Simulation summary

We ran RPBE//r²SCAN+rVV10 on gaseous AlF(C2H5)2 (remark: only r2SCAN+rVV10 has a lab check's verdict) and found that its dimerisation energy (per dimer, negative if bound) is -1.28 eV.
When gaseous InI3 is calculated with HSE06-D3(BJ)//r²SCAN+rVV10 (remark: only r2SCAN+rVV10 has a lab check's verdict), the dimerisation energy (per dimer, negative if bound) is -1.17 eV.
When gaseous Ga(OCH3)3 is calculated with rev-vdW-DF2//r²SCAN+rVV10 (remark: only r2SCAN+rVV10 has a lab check's verdict), the dimerisation energy (per dimer, negative if bound) is -1.85 eV.